r2SCAN gives the PuNi3-type NdIr3 (0001) surface an electron work function of 2.82 eV.

r2SCAN predicts that the BaPt2Al5 (1 0 3) surface in Immm has an electron work function of 3.67 eV.

r2SCAN gives the (201) surface of Zr6Sb2N in C2/m an electron work function of 3.83 eV.

LDA predicts that the Y2Ir3Si5 (0 2 1) surface in Ibam has an electron work function of 4.52 eV.

PBEsol predicts that the VCoAl (0 0 1) surface in Cmcm (no spin) has an electron work function of 4.85 eV.

r2SCAN gives the HoCoC (1 0 1) surface in P4_2/mmc an electron work function of 3.03 eV.

PBEsol predicts that the tungsten hemiboride (3 1 2) surface in I4/mcm has an electron work function of 4.65 eV.

r2SCAN gives the Y3Sc2Ge3 (10-12) surface in P6_3/mcm an electron work function of 3.56 eV.

r2SCAN+rVV10 gives the Zr3Ge (3 1 0) surface in P4_2/n an electron work function of 3.50 eV.

r2SCAN gives the (1 0 0) surface of austenite (elemental iron) an electron work function of 4.55 eV. Experiment gives Fe (γ, Fm-3m) a work function of 4.68 eV (flagged relatively uncertain, photoemission).

r2SCAN+rVV10 gives the (101) surface of Ba2SnSb3 in Pnma an electron work function of 3.62 eV.

r2SCAN predicts that the (102) surface of LaNbN2 in Pnma has an electron work function of 1.98 eV.

r2SCAN+rVV10 gives the La3Pd4Al7 (2 0 -1) surface in C2/m an electron work function of 3.84 eV.

r2SCAN gives the CaPd4Sn2 (3 1 0) surface in P4_2/mnm an electron work function of 3.74 eV.

r2SCAN gives the Ni3Pd (2 1 3) surface in I4/mmm an electron work function of 4.57 eV.

r2SCAN predicts that the ScIrAl (0 0 1) surface in Pnma has an electron work function of 3.47 eV.

r2SCAN predicts that the SrPd5 (11-21) surface in P6/mmm has an electron work function of 4.21 eV.

r2SCAN predicts that the DyRh2P2 (1 0 1) surface in P4/nmm has an electron work function of 3.27 eV.

r2SCAN+rVV10 gives the Sc8N5 (0001) surface in R-3m an electron work function of 4.37 eV.

r2SCAN predicts that the NiIr4 (1 2 1) surface in I4/m has an electron work function of 5.39 eV.

r2SCAN gives the Nb6Si5 (0 0 1) surface in Ibam an electron work function of 3.56 eV.

r2SCAN predicts that the ZrMoGe (1 0 1) surface in Pnma has an electron work function of 3.67 eV.

r2SCAN+rVV10 gives the HfZr2Ge2 (3 1 0) surface in P4/mbm an electron work function of 3.90 eV.

r2SCAN+rVV10 predicts that the ScRe2O6 (1 0 -1) surface in P2_1/c has an electron work function of 5.55 eV.

r2SCAN gives the Ta2MoBe2 (2 1 0) surface in P4/mbm an electron work function of 4.62 eV.

LDA predicts that the Hf5NiSn3 (10-10) surface in P6_3/mcm (no spin) has an electron work function of 4.54 eV.

r2SCAN+rVV10 gives the perovskite-type LuRh3B (1 1 1) surface an electron work function of 4.78 eV.

r2SCAN predicts that the (061) surface of Co3Al2B2 in Cmmm has an electron work function of 4.81 eV.

r2SCAN+rVV10 gives the BaAu2Bi2 (1 1 1) surface in P2_1/m an electron work function of 3.97 eV.

r2SCAN gives the DyMnOs (0 1 3) surface in Imma an electron work function of 3.70 eV.

r2SCAN gives the Fe4Ga (1 2 1) surface in I4/m an electron work function of 4.76 eV.

r2SCAN predicts that the (102) surface of ZrCuSi in Pnma has an electron work function of 3.86 eV.